Calculated properties

- Ru(0001)-p(2×2)-O (θ = 1/4, hcp sites), Nb atom (bonded to 5 Cl, and to O of the surface) of intact adsorbed NbCl5, surface concentration Γ = 0.99 nm⁻²: r2SCAN ΔSCF on r2SCAN+rVV10 geometries (remark: its lab check passed, but had no case like this; its calibration, in a metal, may not carry over; less sure for a transition metal in a compound) core-level Nb 3d5/2 binding energy (from the Fermi level, calibrated to one measured line) 205.02 eV